First-principles data

Q: What does PBEsol+DMFT at 600 K with a fixed double counting, paramagnetic give for rhombohedral Fe7 Mn6 (R-3m)?
A: The band gap of the paramagnetic state from DMFT is 0.0 eV, the largest unscreened (instantaneous) local moment along one axis within DMFT is 3.74 μB and the largest long-lived local moment along one axis in paramagnetic DMFT is 3.58 μB.